1. orthorhombic Yb3Ir3Ga8 [#71]: r²SCAN net magnetic moment 0.04 μB per atom
2. orthorhombic LaRhH4 [#71]: HSE computed least direct gap 1.19 eV, computed band gap with spin-orbit coupling 1.06 eV
3. monoclinic Bi2CuIrO6 [#14]: r²SCAN log moment slope with log volume 1.33, hydrostatic bulk modulus 90.2 GPa
4. rhombohedral TlTbS2 [#166]: r²SCAN+rVV10 elastic constant (C11) 97.1 GPa, elastic constant (C12) 27.4 GPa, elastic constant (C13) 34.0 GPa, elastic constant (C33) 90.6 GPa, elastic constant (C44) 30.8 GPa, elastic constant (C14) 12.0 GPa
5. Li4Zn2F9 [P-3c1]: r²SCAN states at the Fermi level per eV per atom of its element (Zn 3d) 1.15, states at the Fermi level per eV per atom of its element (F 2p) 0.68
6. tetragonal Mo5B2P [#140]: r²SCAN field gradient Vzz (B) 0.50 ×10²¹ V/m², field gradient's asymmetry (B) 0.38, quadrupole coupling size (B) 0.487 MHz, highest NQR line (B) 0.249 MHz, field gradient Vzz (P) 3.10 ×10²¹ V/m², field gradient's asymmetry (P) 0.00
7. triclinic Tl4Sn5S12 [#2]: r²SCAN+rVV10 mean Bader basin volume (Tl) 31.1 Å³, mean Bader basin volume (Sn) 15.9 Å³, mean Bader basin volume (S) 27.6 Å³
8. Tl2Cu2NpS4 [C2/m]: r²SCAN effective density of valence states at 300 K 4.1e+19 per cm³, distance to the next valence band of its spin 0.25 eV, distance to the valence top of the other spin 0.17 eV
9. tetragonal PbAlF5 [#87]: r²SCAN mean Bader basin volume (Pb) 20.6 Å³, mean Bader basin volume (Al) 3.0 Å³, mean Bader basin volume (F) 13.6 Å³
10. hexagonal ordered Ba0.5Ca0.5Te [#194]: r²SCAN+rVV10 gap slope with pressure -56.6 meV/GPa, computed gap slope with log volume 2.04 eV, computed least direct gap slope with log volume 0.77 eV, hydrostatic bulk modulus 35.9 GPa
11. rhombohedral ordered Cs0.5Na0.5GaCl4 [#148]: r²SCAN+rVV10 mean electron effective mass 0.61 electron masses
12. hexagonal SrY5In3 [#193]: r²SCAN quadrupole coupling size (In) 76.1 MHz, highest NQR line (In) 12.6 MHz
13. orthorhombic MnFe14Si [#65]: r²SCAN volume 11.7 Å³ per atom
14. trigonal SrRhIrP2 [#154]: r²SCAN with spin–orbit coupling valence spin splitting 56 meV, conduction spin splitting 49 meV, conduction spin splitting coefficient α 0.68 eV Å
15. monoclinic NbV3O8 [#8]: r²SCAN+U shifted to the HSE06 gap refractive index at 589 nm (at 9° from b) 2.30, refractive index at 589 nm (at 25° from c) 2.49, refractive index at 589 nm (at 42° from a) 2.94
16. rhombohedral SrMgAu4Sn2 [#166]: r²SCAN resistivity times mean free path along worst axis 43.2 ×10⁻¹⁶ Ω m²
17. Cs4CdSb2 [R-3m]: r²SCAN+rVV10 electron mass (in the ab plane) 0.30 m_e, electron mass (along c) 0.26 m_e
18. cubic Cu3AsO4 [#215]: HSE computed least direct gap 0.88 eV, computed band gap with spin-orbit coupling 0.36 eV, computed least direct gap with spin-orbit coupling 0.81 eV
19. monoclinic La4Bi2N2Se [#12]: r²SCAN+rVV10 mean Bader charge (La) 1.72 e, mean Bader charge (Bi) -1.10 e, mean Bader charge (N) -1.67 e, mean Bader charge (Se) -1.34 e
20. monoclinic Li3Rh2IrO6 [#12]: HSE computed least direct gap 3.00 eV, computed band gap with spin-orbit coupling 2.74 eV, computed least direct gap with spin-orbit coupling 2.78 eV
21. triclinic NaZnHP2O7 [#2]: r²SCAN nearest neighbours (H–O) 1.05 Å, nearest neighbours (P–O) 1.50 Å, nearest neighbours (Zn–O) 2.02 Å, nearest neighbours (Na–O) 2.35 Å
22. monoclinic Zr2TiNi4As4 [#6]: r²SCAN mean Bader basin volume (Zr) 13.4 Å³, mean Bader basin volume (Ti) 10.3 Å³, mean Bader basin volume (Ni) 12.9 Å³, mean Bader basin volume (As) 20.4 Å³
23. MnIrSb6 [C2/m]: r²SCAN+rVV10 states at the Fermi level per eV per atom of its element (Mn 3d) 0.82, states at the Fermi level per eV per atom of its element (Ir 5d) 0.21, states at the Fermi level per eV per atom of its element (Sb 5s) 0.042, states at the Fermi level per eV per atom of its element (Sb 5p) 0.20
24. rhombohedral Ra4ZrRu3O12 [#166]: r²SCAN distance to the next valence band of its spin 0.00 eV
25. ZnAlF5 [C2/c]: r²SCAN electrons per atom (filled shells, Zn 3d) 10, band centre from the valence band top (filled shells, Zn 3d) -2.49 eV, electrons per atom (filled shells, Al 3p) 0.5, band centre from the valence band top (filled shells, Al 3p) -3.76 eV, electrons per atom (filled shells, F 2p) 5.7, band centre from the valence band top (filled shells, F 2p) -2.28 eV
26. tetragonal La2AgZn3Ga4 [#115]: r²SCAN formation energy -0.54 eV per atom
27. orthorhombic CaRh5As2 [#71]: r²SCAN mean Bader basin volume (Ca) 13.2 Å³, mean Bader basin volume (Rh) 17.4 Å³, mean Bader basin volume (As) 15.3 Å³
28. burnsite (KCu7CdO2(SeO3)2Cl9): r²SCAN+U mean Bader charge (K) 0.88 e, mean Bader charge (Cu) 1.21 e, mean Bader charge (Cd) 1.23 e, mean Bader charge (O) -1.12 e, mean Bader charge (Se) 2.12 e, mean Bader charge (Cl) -0.65 e
29. orthorhombic Mg3PdZn2 [#65]: r²SCAN interband ε2 (3 eV) 5.5, interband ε2 (5 eV) 3.1
30. orthorhombic lithium iron silicate [#62]: r²SCAN+U elastic constant (C44) 57.9 GPa, elastic constant (C55) 40.6 GPa, elastic constant (C66) 45.2 GPa
31. triclinic Ba2Co4O7Cl [#2]: r²SCAN+U field gradient Vzz (Cl) -0.79 ×10²¹ V/m², field gradient's asymmetry (Cl) 0.01, quadrupole coupling size (Cl) 1.55 MHz, highest NQR line (Cl) 0.776 MHz
32. GaNbS2 [P-6m2]: r²SCAN band centre from the Fermi level (filled shells, S 3p) -4.35 eV